Computed values

near-interface C_O plus H in an a-HfO₂/a-InGaZnO₄ stack, distance from interface 1 into the amorphous InGaZnO₄: 3.1 Å by HSE06 (remark: one site in one model; includes a wider rearrangement of the stack; an unsure charge correction; the passivant doesn't stay bonded at the defect; its depth differs with its charge; not checked against measurements) -> DFT reaction energy of passivation against H₂ molecules, EF at mid-gap in amorphous InGaZnO₄ (negative values exothermic) -2.31 eV
Sb_Zn-doped Zn₂SnO₄ (P₄₁₂₂) at 6.25% site fraction, 1.5×10²¹ Sb/cm³, periodically repeated neutral dopants, site with 4 O neighbors and point symmetry 2, r2SCAN lattice constants of the pristine host, no SOC by TASK on r2SCAN geometries (remark: not checked against measurements) -> dopant-induced energy shift of the lowest-lying state split from the valence-band edge -0.170 eV, spectral weight of the lowest VBM-derived level 21 %, doping shift ΔEv of the second-lowest-energy component of the split VB edge -0.076 eV, spectral weight of the second-lowest sublevel of the split valence band edge 11 %, shift of the third-lowest valence-band-edge sublevel upon doping -0.004 eV, SW of the third-lowest valence-band-edge sublevel 59 %
Q³ α-cristobalite SiO₂(101) surface (4.9 SiOH nm⁻²), band of the bend of CH bonded to two C and Hf (the 5th highest in wavenumber of 7 such; one mode per cell) at the reacting site after the step O-H* + Hf(MeCp)2Me(OMe) → O-Hf(MeCp)Me(OMe)* + MeCpH, 1.6 nm² supercell by rev-vdW-DF2 (remark: such values missed their lab check in r2SCAN+rVV10; the product may have lower forms) -> harmonic vibrational frequency 884 cm-1
aminated monoclinic HfO₂(001) covered with bridging NH₂ (3.8 per nm²) and bridging OH (3.8 per nm²), band of the scissor of NH2 bonded to two Hf (3 modes per cell) at the reacting site before the step N-H* + HfCl4 → N-HfCl3* + HCl, 1.1 nm² supercell by PBEsol (remark: not checked against measurements; rough, from few k-points) -> IIR per cell (in-plane, x + y) 4.8 km/mol
CdTe (F-43m) with As on 3.12% of the Te sites (4.5×10²⁰ cm⁻³), periodic array of neutral dopants, at the undoped r2SCAN+rVV10 lattice, no spin-orbit coupling by LAK on r2SCAN geometries (remark: not checked against measurements) -> ratio of doped to pristine band group velocity at the Fermi level, with supercell folding corrected for 0.98, retained spectral weight (unfolded band, Fermi surface) 87 %, fraction of the band's weight on arsenic at the Fermi surface 7.4 %, replaced-atom character of the undoped band at the Fermi surface 2.6 %
cubic aluminium arsenide (AlAs) in F-43m, (111) cleavage by r2SCAN (remark: this method missed its lab check; may depend on the slab's thickness; leaves out plastic flow and lattice trapping) -> minimum Griffith mode-I fracture toughness over crack-front directions 0.50 MPa m^0.5, ideally brittle (Griffith) mode I toughness, maximised over crack front orientation 0.51 MPa m^0.5
bare β-Ga2O3(010), etch step *OH + *OH → *O + H2O(g) (H2O forming from OH and a neighbouring OH; once the site has reacted with 2 HCl), 1.37 nm² cell by r2SCAN+rVV10 (remark: not checked against measurements; a higher saddle may lie on the way; the initial surface may have a lower form; the saddle covers only a later part of the step; the saddle covers only part of the step; the surface is metastable, as it has a lower form) -> Ea,rev (from adsorbed products) 0.39 eV
cubic yttrium sesquioxide in Ia-3, pair made of a missing oxygen atom and an aluminum atom occupying an yttrium lattice site (VO–AlY), charge -1, spin 1/2, on the Y site with 6 O at a mean 2.28 Å, about C1 symmetry, nucleus: Y with 5 O at 2.24 to 2.36 Å, with the most spin by r2SCAN on HSE06 geometries (remark: hardly checked against measurements for such a metal; the orbital term is left out, and may be large; the isotropic part lacks core polarization) -> ⁸⁹Y isotropic hyperfine coupling constant -18.7 MHz, ⁸⁹Y uniaxial hyperfine constant (A∥ − a_iso)/2 -4.20 MHz
the aqueous cleavage of the Ge-Si bond of GeH2-Si on an edge of a ten-atom cage cut from silicon and capped with H, as on a (100) face, with Si elsewhere (a cluster model of SiGe) by F⁻, 3 further explicit waters, etchant at 1 mol/L, direct path with no adduct by PBE0-D3(BJ)/SMD//B3LYP-D4 (remark: this method missed its lab check) -> free energy of the pre-reaction complex with respect to the isolated reactants at 25 °C 31.8 kJ mol⁻¹, Gibbs energy of the first transition state relative to the separated reactants (Ge-F forms, Ge-O forms and Ge-Si breaks, 25 °C) 158.2 kJ/mol, free energy at 25 °C of the bond-cleaved intermediate with a new group on the centre, relative to the isolated reactants 155.4 kJ mol⁻¹, ΔG_TS2 (Ge-F breaking + H transfer, T = 25 °C, relative to the free reactants) 161.2 kJ mol⁻¹, G_rel of the product complex (25 °C, reference: infinitely separated reactants) 90.6 kJ mol⁻¹
Ge(100)-(2×1):H,SH in which every dimer carries one SH and one H and every SH sits on the same side of the row, etch step (*Ge)2(*GeH)Ge(SH) + HF(g) + H2O(g) → (*Ge)2GeF(SH) + *GeH2 + H2O(g) (HF breaking the Ge-Ge dimer bond, with H2O as the proton's relay), site Ge coordinated initially by S (2.26 Å) plus Ge (2.45, 2.46, 2.50 Å), 1.28 nm² surface cell by transition-state theory on HSE06-D3(BJ)//r2SCAN+rVV10 (remark: r2SCAN+rVV10 missed its lab check on barriers) -> log10 k (k in s⁻¹) at 25 °C, starting from the adsorbed state -15.4, log10 k (k in s⁻¹) at 250 °C, starting from the adsorbed state -3.9, log10 k (k in s⁻¹) at 600 °C, starting from the adsorbed state 2.2
aqueous cleavage of the Ga-O bond of Ga(OH)2(H2O)-OIn(OH)2(H2O) (a cluster model of an oxide of In, Ga, Zn or Sn, such as IGZO or ITO) by oxalic acid, extra explicit waters: 3, etchant: 1 M, path: new group binds to the metal first by PBE0-D3(BJ)/SMD//B3LYP-D4 (remark: this method missed its lab check; the metal has fewer neighbors than in many solids, so may react far more easily than its film; the metal may hold too few waters; ωB97M-V's barriers on metals are below measured ones; forms with a further bridge, which can be much lower, were left out) -> log₁₀(k_TST/s⁻¹) per bond (25 °C, [etchant] = 1 M) 3.9
zinc monoselenide (ZnSe), silver atom occupying a zinc lattice site (AgZn), total spin moment of 1 μB in the 0 charge state and 0 μB in the -1 charge state by HISS + one-dimensional multiphonon theory with HSE06 coupling (remark: from an extrapolated curve; such values missed their lab check badly, and real capture can be far faster) -> direct multiphonon hole capture cross-section at 300 K, charge state -1 1.5e-14 cm²
gaseous WCl5(py)⁻, triplet, anion of: pentachloro(pyridine)tungsten by r2SCAN-D4//ωB97X-D3(BJ) (remark: the singlet is spin-contaminated, so the true gap is probably about twice this) -> triplet-to-singlet electronic energy change 0.28 eV
4H-carborundum, pair made of a phosphorus atom occupying a silicon lattice site and a boron atom occupying a carbon lattice site (PSi–BC), 4H polytype, charge 0, C3v symmetry, atom: the defect's B, with 1 P and 3 Si as neighbours by PBEsol at r2SCAN's lattice -> highest single-atom vibrational wavenumber with all other atoms frozen 811 cm-1
cubic OsAl intermetallic in Pm-3m, unsupported nanowire of diameter 1.47 nm with its axis along [100], made, 38 atoms per unit cell, composition Al₁₉Os₁₉ by r2SCAN (remark: not checked against measurements; magnetic here, unlike the bulk, perhaps spuriously) -> excess energy with respect to bulk at 0 K 0.654 eV per atom, excess energy per unit nominal surface area at 0 K 2.87 J/m2
amorphous In-Ga-O with In:Ga = 1:1, O atom (bonded to 3 In; 2.38 Å from the defect) at interstitial H (charge +1; as a hydroxyl; nearest metals In at 2.5 Å, Ga at 2.7 Å, In at 2.7 Å, In at 2.8 Å and Ga at 2.9 Å) by r2SCAN (remark: such values missed their lab check; a learned potential made the glass) -> C_Q (e²qQ/h) of ¹⁷O 4.18 MHz, asymmetry parameter η of the electric field gradient tensor 0.26
hydroxyl-terminated α-Al₂O₃(0001) at a bridging OH coverage of 15.3 nm⁻², C atom (in a molecule with no bond to the surface; bonded to 3 H and N; one of 6 alike) of intact adsorbed ZrCp(NMe2)3, at a coverage of 0.73/nm² by r2SCAN ΔSCF on r2SCAN+rVV10 geometries (remark: its lab check passed, but had no case like this) -> C 1s core ionization energy (relative to the vacuum level of the surface with no adsorbate, calibrated using one experimental peak) 289.59 eV
uncovered rutile TiO₂(110), reaction MeOH → OMe* + H* (dissociative adsorption), surface cell area 1.15 nm² by r2SCAN+rVV10 (remark: sensitive to the slab's thickness) -> net Bader charge of the reacting Ti atom at the saddle point 2.37 e, net Bader charge of the reacting H atom at the saddle point 0.63 e
reaction Sc(Me-amd)(Cp)* → Sc(Me-amd)* + (Cp)* on Sc/Si-terminated ScSi(010) (axes c < a < b), Me-amd: N,N'-dimethylacetamidinate by optB88-vdW//rev-vdW-DF2 (remark: this method puts whole depositions too far uphill) -> reaction energy for separately adsorbed reactants and products 1.20 eV
reaction Ir(CH2CHCH2)(CO)3(g) + 3 (CH3)2NNH2(g) → Ir(s) + 3 CH3NCH2(g) + 3 HCN(g) + 3 CO(g) + 11/2 H2(g) by ωB97M-V with measured sublimation enthalpies (remark: this method missed its lab check) -> enthalpy of reaction at 298 K 4.98 eV
nitrided SiO₂/4H-SiC(11-20), Si atom (bonded to 3 O at 1.60 to 1.66 Å and 1 C at 1.91 Å; 4.6 Å from the defect's centre; 0.8 Å into the amorphous SiO2 from the interface) at interstitial H (charge +1; at the interface) in a stack by PBEsol ΔSCF on HSE06 geometries (remark: atoms' shifts narrowly missed their lab check; one small model of the interface; the frozen core made Si's shifts 12% too large in test molecules) -> Si 2p CLS vs. the same atom with the defect absent 0.42 eV, Si 2p core-level shift in the initial-state approximation, with respect to the same atom in the absence of the defect 0.43 eV, final-state component of the Si 2p CLS vs. the same atom in the defect-free cell -0.01 eV
hexagonal molybdenum monocarbide (MoC) in P-6m2, solute Ga atoms, chemical potentials bounded by the elemental phases or spontaneous vacancy formation, competing compounds not considered by RPBE on r2SCAN geometries (remark: not checked against measurements) -> equilibrium interstitial diffusion activation energy Q in the Mo-rich limit, measured from its lowest-energy site 4.22 eV, equilibrium interstitial diffusion activation energy Q in the C-rich limit, measured from its lowest-energy site 4.59 eV
aqueous conversion of [ZnBr2(H2O)2] (tetrahedral, singlet) to [ZnBr2(H2O)3] (trigonal bipyramidal, singlet), atom balance closed with H2O(liq) by LC-ωPBE-D3(BJ)/SMD//B3LYP-D4 with no outer waters (remark: not checked against measurements) -> standard Gibbs energy difference (products − reactants) at 25 °C 10.9 kJ mol⁻¹
Zn_Ni in a-Ni₅₀Zr₅₀, site-averaged by RPBE on r2SCAN geometries (remark: the same calculation in r2SCAN missed its lab check; a learned potential made the glass; only 1 site gave a value; sites were chosen for an easy hop of the host's atom) -> vacancy-mechanism activation energy referenced to Ni self-diffusion, ΔEm − Eb with Eb positive for attraction -0.05 eV
(OH + H)/GaAs(110) at full coverage (one OH atop each surface Ga, one H atop each surface As), band of the O-H stretch of OH bonded to Ga (2 modes per cell) at the reacting site after the step O-H* + MoO2Cl2 → O-MoO2Cl* + HCl, 1.4 nm² supercell by r2SCAN+rVV10 (remark: the product may have lower forms) -> ⟨d⟩ of the stretching bonds 0.964 Å, longitudinal interatomic force constant (Cartesian IFC) of the bond 49.4 eV/Å²
amorphous Ga-Zn-O with Ga:Zn = 1:2, O atom (bonded to 2 Ga and 2 Zn at 1.86 to 2.37 Å), quenched structure 3, no defects by r2SCAN with semicore states (remark: such values missed their lab check; a learned potential made the glass) -> C_Q (e²qQ/h) of ¹⁷O 3.73 MHz
hexagonal titanium (Ti) in P6₃/mmc, Sᵢ diffusion, fastest direction, in the (001) plane, at 1 bar S₂, assuming a dilute solution and no compound formation by r2SCAN + harmonic transition-state theory (remark: not checked against measurements; beyond the dilute limit, so only a formal value) -> log₁₀ of the permeability Φ (atoms m⁻¹ s⁻¹) at 100 °C 37.5, log₁₀ of the permeability Φ (atoms m⁻¹ s⁻¹) at 400 °C 28.7, log₁₀ of the permeability Φ (atoms m⁻¹ s⁻¹) at 800 °C 24.7
amorphous In-Ga-Zn oxide (In:Ga:Zn = 2:1:3), O atom (neighbours Ga at 1.81 Å (which has 4 O), Zn at 2.03 Å (4 O), In at 2.07 Å (5 O)), defect-free, quenched sample 7, 1 eV broadening, energy scale calibrated to ZnO's measured peak by r2SCAN with half a core hole (remark: such values missed their lab check; a learned potential made the glass) -> rising-edge energy at 0.25 Mb in the O K-edge absorption spectrum 531.72 eV, normalized first moment of the O K-edge XAS spectrum over 528–548 eV 539.07 eV, O K-edge XAS peak position (1st of 2 peaks) 537.1 eV, absorption peak position E_peak at the O K edge (peak 2 of 2) 540.1 eV
(111) BaF₂, reaction Ba* + 2 F* + H(Me2amd)(g) → Ba vacancy + BaF(Me2amd)(g) + HF(g) (Me2amd = N,N'-dimethylacetamidinate) at a top Ba atom (originally bonded to 7 F), surface unit cell of 1.48 nm² by r2SCAN+rVV10 (remark: this method missed its lab check on which materials etch) -> ΔE_rxn per atom removed (overall reaction) 6.63 eV
low-density amorphous InGaZnO₄ (5.53 g/cm³), O atom (bonded to 2 In and 1 Ga; 3.04 Å from the defect) at an O vacancy with one H 2.2 Å away (charge -1; as H on metal; the missing O was bonded to 2 In and 1 Ga; the metals nearest to the vacant site are In at 1.4 Å, In at 1.9 Å, Ga at 2.9 Å, Zn at 3.0 Å and Ga at 3.1 Å) by r2SCAN (remark: not checked against measurements; a learned potential made the glass; it may ionize in a larger cell; metals trap two of the electrons, and in HSE06 such forms are almost never as stable as charge +1; without the cell's charged background, about 0.2 eV higher per unit of positive charge; with the core hole its sign may differ) -> O 1s binding energy shift in the initial-state approximation, relative to the O mean in the pristine film -0.37 eV, initial-state oxygen 1s core-electron binding energy minus that of the same atom without the defect 0.01 eV
gaseous Mo(NtBu)2(OH), name: bis(tert-butylimido)(hydroxo)molybdenum by G0W0@ωB97X-D3(BJ)//ωB97X-D3(BJ) (remark: not checked against measurements) -> electron binding energy of occupied level 19, numbered downward from the highest with degenerate levels taken together 17.6 eV, electron binding energy of occupied level 20, numbered downward from the highest with degenerate levels taken together 22.3 eV, electron binding energy of occupied level 21, numbered downward from the highest with degenerate levels taken together 22.7 eV, electron binding energy of occupied level 22, numbered downward from the highest with degenerate levels taken together 26.5 eV, electron binding energy of occupied level 23, numbered downward from the highest with degenerate levels taken together 29.7 eV
hexagonal lanthanum sesquioxide in P-3m1, manganese atom occupying a lanthanum lattice site (MnLa), charge +1, spin 3/2, about Cs symmetry, nucleus: Mn with 4 O at 1.76 to 1.83 Å, part of the defect and with the most spin by r2SCAN on HSE06 geometries (remark: this charge is never the stable one) -> integrated spin magnetization in the atom's Voronoi volume 2.655 electrons